DFT results

* (2×2)-O_hcp/Ru(0001) at θ_O = 0.25, C atom (bonded to 2 H, C and Zn; C-C 1.53 Å, C-Zn 1.97 Å) of intact adsorbed ZnEt2, 0.57 nm⁻² coverage: PBEsol ΔSCF on r2SCAN+rVV10 geometries (remark: not checked against measurements; at best metastable, as a reacted form is lower) core-level C 1s binding-energy shift (relative to C bonded to 2 H, C and Zn in gaseous ZnEt2, after adding the adsorbate-free surface's work function) -1.15 eV